DFT results

| Compound | Case | Functional | Remark | Isotropic ⁵³Cr hyperfine coupling a [MHz] | Axial ⁵³Cr hyperfine coupling b (A∥ = a + 2b) [MHz] |
|---|---|---|---|---|---|
| hexagonal lanthanum oxide | chromium incorporated on the lanthanum sublattice (Cr_La), charge -2, spin 5/2, about C1 symmetry, nucleus: Cr with 2 O at 2.03 Å, part of the defect and with the most spin | DD-PBE0 on HSE06 geometries | transition-metal guests' couplings missed their lab check; this charge is never the stable one; the ground state is unsure; the orbital term is left out, and may be large | -19.1 | -0.87 |